Calculated properties

GGA-PBEsol run on LN-type zinc metatitanate, +3% biaxial strain in the (0001) plane, other dimensions held finished: E(ε) − E(0) = 26.20 meV/atom, half-trace of the in-plane stress tensor (compression negative) = 12.76 GPa
GFN1-xTB (tight binding) run on delta′-dititanium nitride in I4₁/amd, tetragonal, +1% biaxial strain in the (001) plane finished: E(ε) − E(0) = 1.490 meV/atom, half-trace of the in-plane stress tensor (compression negative) = 1.914 GPa
MACE-MPA-0 (machine-learned potential) run on MgZrIrCo intermetallic in F4̄3m, cubic, -1.5% biaxial strain in the (110) plane finished: E(ε) − E(0) = 5.881 meV/atom, half-trace of the in-plane stress tensor (compression negative) = -4.069 GPa
GGA-PBEsol run on Ta3Nb3As3Sb2P in C2, -2.25% biaxial strain in the (001) plane finished: E(ε) − E(0) = 23.82 meV/atom, half-trace of the in-plane stress tensor (compression negative) = -9.800 GPa
mBEEF run on rutile stannic oxide, -3% biaxial strain in the (110) plane, other dimensions held finished: E(ε) − E(0) = 50.13 meV/atom, half-trace of the in-plane stress tensor (compression negative) = -21.73 GPa
rigid-ion Morse (force field) run on LiScSn2O6 in R3, +2.4% uniaxial strain along [0001], other dimensions held finished: E(ε) − E(0) = 5.273 meV/atom, stress along the uniaxial loading direction (positive for tension) = 6.029 GPa
r2SCAN+D3(BJ) run on B3 K1 S5 in P1, triclinic, +2.4% uniaxial strain along [010], other dimensions held finished: E(ε) − E(0) = 5.129 meV/atom, stress along the uniaxial loading direction (positive for tension) = 3.332 GPa
r2SCAN+D4 run on InGa2AlAs4 in Amm2, -1% uniaxial strain along [100] finished: E(ε) − E(0) = 0.816 meV/atom, stress along the uniaxial loading direction (positive for tension) = -1.104 GPa